r2SCAN ΔSCF on r2SCAN+rVV10 geometries run on O(2×2)/Ru(0001) surface with hcp-site O at 1/4 ML coverage, C atom (in C14H17Ru; bonded to 2 H and 2 C; one of 2 alike) of the adsorbed product of the step Ru(EtCp)2 → C14H17Ru* + H* (Ru(EtCp)2 dissociates at a C-H bond of an ethyl's CH3), coverage 0.99 per nm² (remark: not checked against measurements; the product may have lower forms) finished: core-level C 1s binding-energy shift (relative to C bonded to 2 H and 2 C in gaseous Ru(EtCp)2, after adding the adsorbate-free surface's work function) = -0.48 eV, initial-state part of the C 1s shift (relative to C bonded to 2 H and 2 C in gaseous Ru(EtCp)2, after adding the adsorbate-free surface's work function) = 1.08 eV, final-state (screening) part of the C 1s shift (relative to C bonded to 2 H and 2 C in gaseous Ru(EtCp)2, after adding the adsorbate-free surface's work function) = -1.56 eV
RPBE ΔSCF on r2SCAN+rVV10 geometries run on adsorbate-free Cu (111) facet, C atom (in C2H6Si; bonded to 3 H and Si; one of 2 alike) of the adsorbed product of the step SiMe3* → SiMe2* + Me* (earlier: SiMe3(NMe2) dissociates at its bond to NMe2), coverage 1.14 per nm² (remark: not checked against measurements; the product may have lower forms) finished: C 1s core-level shift vs. C bound to 3 H and Si in gas-phase DMATMS after adding the work function of the adsorbate-free surface = -1.12 eV
r2SCAN ΔSCF on r2SCAN+rVV10 geometries run on silanol-terminated SiO2 (α-cristobalite, (101) face) with 4.9 single ≡Si–OH sites per nm², C atom (in C9H17N2O3Zr; bonded to 2 H, N and O) of the adsorbed product of the step O-Zr(C5H5)(NMe2)2* + O3 → O-Zr(C5H5)(NMe2)(NMeCH2-OOOH)* (earlier: ZrCp(NMe2)3 binds at O-H and loses NMe2 as HNMe2), coverage 0.61 per nm² (remark: not checked against measurements; the product may have lower forms) finished: carbon 1s binding energy minus that of carbon bonded to 3 hydrogen atoms and one nitrogen atom in gaseous ZrCp(NMe2)3 = 1.77 eV, initial-state part of the C 1s shift (relative to C bonded to 3 H and N in gaseous ZrCp(NMe2)3) = 2.68 eV, final-state (screening) part of the C 1s shift (relative to C bonded to 3 H and N in gaseous ZrCp(NMe2)3) = -0.91 eV
HSE06 ΔSCF on r2SCAN+rVV10 geometries run on bare wurtzite ZnO(10-10) surface, C atom (in C2H6N; bonded to 3 H and N; one of 4 alike) of the adsorbed product of the step Hf(NMe2)3* → Hf(NMe2)2* + NMe2* (earlier: Hf(NMe2)4 dissociates at its bond to NMe2), coverage 0.75 per nm² (remark: not checked against measurements; the product may have lower forms) finished: C 1s binding energy shift relative to C bonded to 3 H and one N in gas-phase TDMAH = -0.31 eV
PBEsol ΔSCF on r2SCAN+rVV10 geometries run on adsorbate-free W (110) facet, C atom (bonded to H and 2 C, and to W of the surface; one of 2 alike) of intact adsorbed PhSH, coverage 0.88 per nm² (remark: not checked against measurements; at best metastable, as a reacted form is lower) finished: core-level C 1s binding-energy shift (relative to C bonded to H and 2 C in gaseous PhSH, 1.39 and 1.39 Å from its heavy neighbours, after adding the adsorbate-free surface's work function) = -1.44 eV
RPBE ΔSCF on r2SCAN+rVV10 geometries run on clean TiN(100), C atom (bonded to H and 2 C; one of 5 alike) of intact adsorbed PhSH, coverage 0.86 per nm² (remark: not checked against measurements) finished: core-level C 1s binding-energy shift (relative to C bonded to H and 2 C in gaseous PhSH, 1.39 and 1.39 Å from its heavy neighbours, after adding the adsorbate-free surface's work function) = -2.69 eV
r2SCAN ΔSCF on r2SCAN+rVV10 geometries run on bare MgO(100), C atom (bonded to 2 O, and to O of the surface) of intact adsorbed CO2, coverage 0.71 per nm² (remark: not checked against measurements; less sure, as electrons probably drifted into a level that the hole pulls down) finished: C 1s XPS peak shift in binding energy, referenced to C with 2 bonded O neighbours in CO2 vapour = -3.79 eV, final-state contribution to the C 1s core-level shift relative to C bonded to 2 O in gas-phase CO2 = -2.47 eV
r2SCAN ΔSCF on r2SCAN+rVV10 geometries run on bare Si(100), with buckled dimers (p(2×2)), C atom (bonded to 3 H and N; one of 4 alike) of intact adsorbed SiH2(NMe2)2, coverage 0.85 per nm² (remark: not checked against measurements; partly dissociated, with a bond stretched by over 18%) finished: core-level C 1s binding-energy shift (relative to C bonded to 3 H and N in gaseous SiH2(NMe2)2) = -0.11 eV, initial-state part of the C 1s shift (relative to C bonded to 3 H and N in gaseous SiH2(NMe2)2) = 1.65 eV, final-state (screening) part of the C 1s shift (relative to C bonded to 3 H and N in gaseous SiH2(NMe2)2) = -1.76 eV
RPBE ΔSCF on r2SCAN+rVV10 geometries run on pristine NiSi(010) in the Pnma setting with b as the smallest lattice parameter, C atom (in C2H5Ga; bonded to 3 H and C) of reacted GaEt3 (split into C2H5Ga (on Ni) and 2 × C2H5 (on Si)), coverage 0.89 per nm² (remark: not checked against measurements; the thin slab distorts; the surface is metastable, as it has a lower form; other products may be lower) finished: C 1s XPS chemical shift from C bound to 3 H and one C in gas-phase Ga(C2H5)3, with the work function of the surface before adsorption added = -0.70 eV
PBEsol ΔSCF on r2SCAN+rVV10 geometries run on dimerized (100) surface of Si0.5Ge0.5 with (2×1) periodicity and one hydrogen atom adsorbed on each dimer atom, C atom (in C3H7O2; bonded to H, 2 O and C) of reacted EtCOOH (turned into C3H7O2 (with H from the slab, on Si)), coverage 0.82 per nm² (remark: not checked against measurements; one random arrangement of the alloy; other products may be lower) finished: core-level C 1s binding-energy shift (relative to C bonded to 2 O and C in gaseous EtCOOH) = -2.52 eV
r2SCAN ΔSCF on r2SCAN+rVV10 geometries run on amorphous HfO2 surface at a coverage of 6.7 OH per nm², C atom (bonded to 3 H and C; one of 4 alike) of intact adsorbed SiH3(NiPr2), coverage 0.84 per nm² (remark: not checked against measurements; one small patch, and a learned potential made the glass) finished: C 1s binding energy minus that of C bonded to 3 H and C in gaseous SiH3(NiPr2) = -0.39 eV, initial-state contribution to the C 1s core-level shift relative to C bonded to 3 H and C in gas-phase SiH3(NiPr2) = 0.34 eV, C 1s BE shift due to final-state effects (ref. C bound to 3 H and C in SiH3(NiPr2) vapour) = -0.73 eV
PBEsol ΔSCF on HSE06 geometries run on 4H-SiC with SiO2 films on its polar faces, C atom (bonded to 1 H at 1.08 Å and 3 Si at 1.86 to 1.88 Å; bonded to the added H; 3.9 Å into the 4H-SiC from the interface at the Si face (0001) of 4H-SiC) (the lower in binding energy of 2 such) at a Si vacancy with added 4 H (charge 0; 3.2 Å into the 4H-SiC from the interface at the Si face (0001) of 4H-SiC) in a stack (remark: atoms' shifts narrowly missed their lab check; one small model of the interface) finished: EB(C 1s) − ⟨EB⟩(C 1s inside defect-free 4H-SiC) = 0.02 eV, initial-state component of the C 1s binding-energy shift, referenced to the average peak position inside pristine 4H-SiC = -0.25 eV, screening term in ΔEB(C 1s), with the mean line inside the defect-free 4H-SiC taken as zero = 0.27 eV
PBEsol ΔSCF on r2SCAN+rVV10 geometries run on pristine monoclinic ZrO2(-111), C atom (bonded to 3 H and C; one of 2 alike) of intact adsorbed acetylacetone (enol), coverage 0.75 per nm² (remark: not checked against measurements; at best metastable, as a reacted form is lower) finished: carbon 1s core-electron binding energy shift (ΔCEBE) relative to the C site bonded to 3 H and one C in gaseous H(acac), 1.50 Å from its non-hydrogen neighbor = -1.05 eV
PBEsol ΔSCF on r2SCAN+rVV10 geometries run on pristine α-Al2O3(0001), C atom (bonded to N and 3 C; C-N 1.50 Å, C-C 1.52 to 1.53 Å) of intact adsorbed W(NtBu)2(NMe2)2, coverage 0.73 per nm² (remark: not checked against measurements) finished: core-level C 1s binding-energy shift (relative to C bonded to N and 3 C in gaseous W(NtBu)2(NMe2)2) = 0.26 eV
RPBE ΔSCF on r2SCAN+rVV10 geometries run on clean RuAl(110), C atom (bonded to 3 H and Pt, and to Ru of the surface) of intact adsorbed Pt(MeCp)Me3, coverage 1.00 per nm² (remark: not checked against measurements; partly dissociated, with a bond stretched by over 18%; at best metastable, as a reacted form is lower) finished: shift in carbon 1s binding energy from that of carbon bonded to 3 H and Pt in gaseous trimethyl(methylcyclopentadienyl)platinum(IV), after addition of the adsorbate-free surface's work function = -0.85 eV
PBEsol ΔSCF on r2SCAN+rVV10 geometries run on adsorbate-free Mo (110) facet, C atom (bonded to H, 2 C and Ru, and to Mo of the surface; one of 2 alike) of intact adsorbed RuCp2, coverage 0.89 per nm² (remark: not checked against measurements; partly dissociated, with a bond stretched by over 18%) finished: chemical shift of the carbon 1s binding energy relative to C with one H, 2 C and one Ru as neighbours in ruthenocene vapour, with the surface's pre-adsorption work function added = -1.02 eV